Q: What does DFT-PBEsol give for CaAuCuGe$_{2}$ (I$\bar{4}$m2)?
A: The bulk modulus B$_{0}$ is 86 GPa.